DFT results

With r2SCAN meta-GGA, we obtain for Sb<sub>4</sub>Ta<sub>5</sub> [I4/m, tetragonal] a crystal density of 12.18 g/cm³, an energy relative to competing phases of -36 meV/atom, a cohesive energy E<sub>c</sub> of 5.76 eV atom⁻¹ and a total DOS at the Fermi energy of 0.40 per eV per atom.

With r2SCAN+rVV10 with HSE06 band edges, we obtain for a LaYO<sub>3</sub>(100)/Xe(110) junction, coincidence cell 2 a valence band offset (LaYO<sub>3</sub> relative to Xe) of 2.11 eV and a conduction band offset (LaYO<sub>3</sub> relative to Xe) of 1.49 eV.